First-principles data

When monoclinic ordered Zn<sub>0.375</sub>Hg<sub>0.125</sub>Cd<sub>0.5</sub>Te (C2) is calculated with PET-OMat-S (machine-learned potential), the S-wave velocity of the polycrystalline material is 1.679 km/s and the Debye temperature from elastic wave velocities is 173.1 K.
We ran r2SCANh on Sb substituting for S in CdBe3SSe3 (R3m) (1 in 4) (remark: doubtful) and found that its total magnetic moment per cell is 1 μ_B.
When As substituting for O (6-fold site) in hexagonal La<sub>2</sub>O<sub>3</sub> (1 in every 18 substituted) is calculated with MACE-MPA-0 (machine-learned potential), the substitution energy is 4.96 eV.
We ran PBE+D3(BJ) on monoclinic Si<sub>4</sub>N<sub>4</sub>SeO (Cm) and found that its calculated widest gap in the density of states around E<sub>F</sub> is 4.118 eV and its calculated gap between the highest occupied and lowest unoccupied levels is 4.118 eV.
We ran DFT (PBEsol) on a (0001)-oriented surface of β-Si<sub>3</sub>N<sub>4</sub> (d<sub>slab</sub> = 5.9 Å) and found that its ionization potential is 6.19 eV.
When a (0001) film of Sb (about 15 Å thick, with As for the outermost Sb) is calculated with LDA (VWN) (remark: doubtful), the near-Fermi-level density of states (DOS, window half-width ≈ 0.2 eV) is 0.165 states/eV per atom.
We ran r2SCAN meta-GGA on Sb substituting for Si (next to 3 Ge, 5 Mo and 2 Si) in orthorhombic Mo<sub>3</sub>GeSi<sub>5</sub> (Fmm2) (1 in every 15 substituted) and found that its near-Fermi-level density of states (DOS, window half-width ≈ 0.4 eV) is 0.157 states/eV per atom.
When a (10-10)-oriented surface of hexagonal MgS (P6<sub>3</sub>mc) (d<sub>slab</sub> = 7.0 Å) is calculated with PET-OMat-S (machine-learned potential), the E<sub>surf</sub> is 0.57 J m-2.
We ran PBEsol+D3 on Zn3SeTe2 (P3m1) and found that its cell volume per atom is 26.2 A^3/atom.
We ran DFT (PBE) on Al substituting for Si in 3C-SiC (1 in every 16 substituted) (remark: doubtful) and found that its total magnetic moment per cell is 0.264 μ_B and its largest local magnetic moment (spin contribution) is 0.015 μ_B.
When NiAs-type IrSn (P63/mmc) is calculated with DFT (PBEsol) (remark: doubtful: it includes the strain energy of another functional's geometry), the E<sub>f</sub> is -0.22 eV per atom.
We ran PET-OMat-S (machine-learned potential) on a (10-10)-oriented surface of 2H-ZnS (d<sub>slab</sub> = 10.0 Å) and found that its E<sub>surf</sub> is 0.38 J m-2.